Computed values

We ran PBE0-D3(BJ)/SMD//B3LYP-D4 with no outer waters on the reaction [In(C2H4NO2)(H2O)4]²⁺ + C2H4NO2⁻ ⇌ [In(C2H4NO2)2(H2O)2]⁺ + 2 H2O in aqueous solution (ligand, in any protonation state: glycinate) (remark: the same calculation in ωB97M-V/SMD missed its lab check; the method's mean absolute error on like measurements is 8.8 log units) and found that its log10 of the binding constant at 25 °C is 17.1.

We ran r2SCAN-D4/SMD//B3LYP-D4 with 12 explicit outer waters on the ligand exchange reaction [Mn(H2O)6]²⁺ + NH2OH → [Mn(NH2OH)(H2O)5]²⁺ + H2O in water (ligand, in any protonation state: hydroxylamine) (remark: the same calculation in ωB97M-V/SMD missed its lab check; the method's mean absolute error on like measurements is 1.9 log units) and found that its log10 of the binding constant at 25 °C is 2.9.

We ran ωB97M-V/C-PCM//B3LYP-D4 with no outer waters on [Ru(H2O)6]^3+ + H2PO4^- <=> [Ru(H2PO4)(H2O)5]^2+ + H2O (aqueous) (ligand, in any protonation state: phosphate) (remark: the same calculation in ωB97M-V/SMD missed its lab check) and found that its log10 of the binding constant at 25 °C is 20.7.

We ran DLPNO-CCSD(T)/CBS//B3LYP-D4 plus ωB97M-V/SMD solvation with no outer waters on the aqueous equilibrium [Pd(H2O)4]²⁺ + C3H4N2 ⇌ [Pd(C3H4N2)(H2O)3]²⁺ + H2O (ligand, in any protonation state: pyrazole) (remark: the same calculation in ωB97M-V/SMD missed its lab check; the method's mean absolute error on like measurements is 9.5 log units) and found that its log10 of the binding constant at 25 °C is 11.3.

We ran ωB97M-V/SMD//B3LYP-D4 with 12 explicit outer waters on the reaction [Mn(HO2)(H2O)5]⁺ + HO2⁻ ⇌ [Mn(HO2)2(H2O)4] + H2O in water (ligand, in any protonation state: peroxide) (remark: this method missed its lab check; the method's mean absolute error on like measurements is 1.8 log units) and found that its log10 of the binding constant at 25 °C is 0.1 and its standard Gibbs energy of reaction at 25 °C is -0.7 kJ/mol.

When the aqueous equilibrium [Ag(S2O3)(H2O)]⁻ + S2O3²⁻ ⇌ [Ag(S2O3)2]³⁻ + H2O (ligand, in any protonation state: thiosulfate) is calculated with LC-ωPBE-D3(BJ)/SMD//B3LYP-D4 with no outer waters (remark: the same calculation in ωB97M-V/SMD missed its lab check; the method's mean absolute error on like measurements is 8.8 log units), the log10 of the binding constant at 25 °C is 12.2.

We ran LC-ωPBE-D3(BJ)/SMD//B3LYP-D4 with no outer waters on the ligand substitution [Ga(H2O)6]³⁺ + C5HF6O2⁻ → [Ga(C5HF6O2)(H2O)4]²⁺ + 2 H2O in water (ligand, in any protonation state: hexafluoroacetylacetonate) (remark: the same calculation in ωB97M-V/SMD missed its lab check; the method's mean absolute error on like measurements is 8.8 log units) and found that its log10 of the binding constant at 25 °C is 10.3.

We ran ωB97M-V/SMD//B3LYP-D4 with no outer waters on [Fe(NH3)3(H2O)3]³⁺(aq) + NH3(aq) ⇌ [Fe(NH3)4(H2O)2]³⁺(aq) + H2O (remark: this method missed its lab check; the method's mean absolute error on like measurements is 8.1 log units) and found that its log10 of the binding constant at 25 °C is 4.4 and its standard Gibbs energy of reaction at 25 °C is -25.3 kJ/mol.

When the binding of Cl⁻ to [FeCl3(H2O)3] in water to give [FeCl4]⁻ and 3 H2O is calculated with LC-ωPBE-D3(BJ)/SMD//B3LYP-D4 with no outer waters (remark: the same calculation in ωB97M-V/SMD missed its lab check; the method's mean absolute error on like measurements is 8.8 log units), the log10 of the binding constant at 25 °C is 14.2.

When aqueous F⁻ association ([Ba(H2O)9]²⁺ + F⁻ = [BaF(H2O)7]⁺ + 2 H2O) is calculated with LC-ωPBE-D3(BJ)/SMD//B3LYP-D4 with no outer waters (remark: the same calculation in ωB97M-V/SMD missed its lab check; the method's mean absolute error on like measurements is 8.8 log units), the log10 of the binding constant at 25 °C is 11.4.

When the substitution of H2O in [InCl(H2O)5]²⁺ by Cl⁻ to give [InCl2(H2O)4]⁺ in water is calculated with r2SCAN-D4/SMD//B3LYP-D4 with no outer waters (remark: the same calculation in ωB97M-V/SMD missed its lab check; the method's mean absolute error on like measurements is 8.8 log units), the log10 of the binding constant at 25 °C is 12.8.

We ran ωB97M-V/SMD//B3LYP-D4 with no outer waters on the aqueous equilibrium [Ga(NO3)(H2O)5]²⁺ + NO3⁻ ⇌ [Ga(NO3)2(H2O)4]⁺ + H2O (ligand, in any protonation state: nitrate) (remark: this method missed its lab check; the method's mean absolute error on like measurements is 8.1 log units) and found that its log10 of the binding constant at 25 °C is 1.7 and its standard Gibbs energy of reaction at 25 °C is -9.5 kJ/mol.